| compound | symmetry | system | functional | magnetic moment [Bohr magnetons per atom] |
|---|---|---|---|---|
| SrFeCr2O8 | P-3m1, no. 164 | +2% uniaxial strain along [11-20] | HSE12s | 0.3 |
| RbCrVCl6 | P312 | - | HSE06 hybrid DFT | 0.7 |
| CdGd3O | R-3m | -3% uniaxial strain along [0001], other dimensions held | r2SCAN meta-GGA | 0.0 |
| Ti2Cu3Ni | Cmmm | on the lattice of Ti2Cu3Al | BLYP | 0.3 |